At the r2SCAN level, tetragonal ordered BeSe₀.₅Te₀.₅ (I-42d) ((100) biaxial strain, ε_∥ = +2.25%, ε_⊥ = 0) shows a static relative permittivity of 8.3.
At the r2SCAN level, Cs2TiCl6 (Fm-3m) shows a static relative permittivity of 6.0.